{"compound": "reconstruction of the clean β-phase Ga₂O₃ (010) face, with 2.9 O removed per nm² and 2 Br put in place of each", "system": "reaction O(surface) + Br2(g) → 2 Br(surface) + 1/2 O2(g), periodic surface cell, 1.37 nm² in area", "method": "RPBE//r2SCAN+rVV10", "remark": "not checked against measurements; a rebuilt layer, which a real surface needn't reach", "average reaction energy from zero to this coverage [eV]": -0.43}
{"compound": "InGaZnO₄", "space_group": "P2/m, no. 10", "system": "nitrogen atom occupying an oxygen lattice site neighboring an oxygen vacancy defect, cation-ordered, O sites with 2 Ga + 2 Zn (mean 2.03 Å) and 3 In + 1 Zn (mean 2.12 Å) neighbours, moment 1 μB in charge state +2 and 0 μB in charge state +1, metastable configuration at charge +1", "method": "DFT (r2SCAN)", "remark": "the pair isn't bound at some charges; such energies were too low in their lab check", "photon energy of vertical emission on electron capture at charge +2, if radiative [eV]": 0.24, "vertical optical transition energy for hole ionization at q = +2 [eV]": 1.55}